First-principles data

[r2SCAN meta-GGA] Hf3SiO8 in P-43m: bulk modulus = 253 GPa